Calculated properties

Formula  System  Functional  Remark  Result
cleavage of the Si–N bond in the silicon nitride model cluster Si(NH2)2F-NHSiH3 by aqueous HF2⁻ in the presence of NH4⁺  3 further explicit waters, etchant at 1 mol/L, its parts already together, an alternative to the lowest path found, associative path  ωB97M-V/C-PCM//B3LYP-D4  this method missed its lab check; ωB97M-V's Si-N barriers are far below those from measured etch rates  Gibbs energy barrier at 25 °C (largest rise from the reactants or any minimum reached first) 61.5 kJ/mol
aqueous etching of the Ge-O bond in a Ge(GeH3)3-OGeH3 cluster modelling native germanium oxide by anionic HF2⁻  3 further explicit waters, etchant at 1 mol/L, associative path  r²SCAN-D4/SMD//B3LYP-D4  this method missed its lab check  Gibbs energy barrier at 25 °C (largest rise from the reactants or any minimum reached first) 65.4 kJ/mol; log10 of the Eyring rate per bond in s⁻¹ (25 °C, 1 mol/L of etchant) 1.3
Si–O bond cleavage in Si(OSiH3)2(OH)-OH (a cluster model of SiO2) by H2F3⁻ in aqueous solution  3 further explicit waters, etchant at 1 mol/L, an alternative to the lowest path found, associative path  LC-ωPBE-D3(BJ)/SMD//B3LYP-D4  this method missed its lab check  Gibbs energy barrier at 25 °C (largest rise from the reactants or any minimum reached first) 60.3 kJ/mol
the aqueous cleavage of the Si-N bond of Si(CH3)2(NH2)-NHSiH3 (a cluster model of SiCN) by water  3 further explicit waters, in pure water, associative path  r²SCAN-D4/SMD//B3LYP-D4  this method missed its lab check; rough, as its top isn't a saddle; ωB97M-V's Si-N barriers are far below those from measured etch rates  Gibbs energy barrier at 25 °C (largest rise from the reactants or any minimum reached first) 73.9 kJ/mol; log10 of the Eyring rate per bond in s⁻¹ (25 °C, in pure water) -0.2
silicon nitride wet-etch step in which water, aided by H3PO4, cleaves the Si–N bond of Si(NH2)2-NH in the ring cluster model Si(NH2)2NH(SiH2NH)3 in aqueous solution  3 further explicit waters, etchant at 1 mol/L, an alternative to the lowest path found, associative path  ωB97M-V/C-PCM//B3LYP-D4  this method missed its lab check; ωB97M-V's Si-N barriers are far below those from measured etch rates  Gibbs energy barrier at 25 °C (largest rise from the reactants or any minimum reached first) 75.3 kJ/mol
Ta–O bond cleavage in TaO(OH)2-OTaO(OH)2 (a cluster model of Ta2O5) by HF2⁻ in aqueous solution  3 further explicit waters, etchant at 1 mol/L, a path on which the metal first binds the new group  ωB97M-V/SMD//B3LYP-D4  this method missed its lab check; the metal has fewer neighbors than in many solids, so may react far more easily than its film; the metal may hold too few waters; ωB97M-V's barriers on metals are below measured ones; forms with a further bridge, which can be much lower, were left out  Gibbs energy barrier at 25 °C (largest rise from the reactants or any minimum reached first) 68.8 kJ/mol; log10 of the Eyring rate per bond in s⁻¹ (25 °C, 1 mol/L of etchant) 0.7
the aqueous cleavage of the Hf-O bond of Hf(OH)F2-OHf(OH)3 (a cluster model of HfO2) by H2O2 (keeping its O-O bond)  3 further explicit waters, etchant at 1 mol/L, an alternative to the lowest path found, a path on which the metal first binds the new group  r²SCAN-D4/SMD//B3LYP-D4  this method missed its lab check; the metal has fewer neighbors than in many solids, so may react far more easily than its film; the metal may hold too few waters; ωB97M-V's barriers on metals are below measured ones; forms with a further bridge, which can be much lower, were left out  Gibbs energy barrier at 25 °C (largest rise from the reactants or any minimum reached first) 61.2 kJ/mol
Si–F bond cleavage in Si(OH)3-F by H2O in aqueous solution  no further explicit waters, etchant at 1 mol/L, associative path  LC-ωPBE-D3(BJ)/SMD//B3LYP-D4  this method missed its lab check  Gibbs energy barrier at 25 °C (largest rise from the reactants or any minimum reached first) 130.7 kJ/mol; log10 of the Eyring rate per bond in s⁻¹ (25 °C, in pure water) -10.1
Si-Si bond oxidation by H2O2 in water (silicon cluster model SiF3-SiH(SiH3)2)  3 further explicit waters, etchant at 1 mol/L, multistep oxidation  ωB97M-V/C-PCM//B3LYP-D4  this method missed its lab check  Gibbs energy barrier at 25 °C (largest rise from the reactants or any minimum reached first) 71.1 kJ/mol; log10 of the Eyring rate per bond in s⁻¹ (25 °C, 1 mol/L of etchant) 0.3
aqueous cleavage of the Zn-O bond of Zn(OH)(H2O)2-OZn(OH)(H2O)2 (a cluster model of an oxide of In, Ga, Zn or Sn, such as IGZO or ITO) by NH2OH (by its O)  3 further explicit waters, etchant at 1 mol/L, a path on which the metal first binds the new group  PBE0-D3(BJ)/SMD//B3LYP-D4  this method missed its lab check; the metal has fewer neighbors than in many solids, so may react far more easily than its film; the metal may hold too few waters; ωB97M-V's barriers on metals are below measured ones; forms with a further bridge, which can be much lower, were left out  Gibbs energy barrier at 25 °C (largest rise from the reactants or any minimum reached first, even off the path) 32.2 kJ/mol; log10 of the Eyring rate per bond in s⁻¹ (25 °C, 1 mol/L of etchant) 7.2
aqueous-phase Hf–O bond scission in the cluster model Hf(OH)3–OAl(OH)2(H2O) of doped or mixed HfO2, etchant H2O2 with its O–O bond unbroken  3 further explicit waters, etchant at 1 mol/L, an alternative to the lowest path found, a path on which the metal first binds the new group  r²SCAN-D4/SMD//B3LYP-D4  this method missed its lab check; the metal has fewer neighbors than in many solids, so may react far more easily than its film; the metal may hold too few waters; ωB97M-V's barriers on metals are below measured ones; forms with a further bridge, which can be much lower, were left out  Gibbs energy barrier at 25 °C (largest rise from the reactants or any minimum reached first) 55.3 kJ/mol
Si–C bond cleavage in the low-k organosilicate cluster model Si(OH)2F–CH3 by OH⁻ with N(CH3)4⁺ in aqueous solution  3 further explicit waters, etchant at 1 mol/L, its parts already together, associative path  ωB97M-V/C-PCM//B3LYP-D4  this method missed its lab check; B3LYP-D4 and ωB97M-V disagree, so the saddle may be misplaced  Gibbs energy barrier at 25 °C (largest rise from the reactants or any minimum reached first) 125.7 kJ/mol; log10 of the Eyring rate per bond in s⁻¹ (25 °C, 1 mol/L of preassociated etchant) -9.2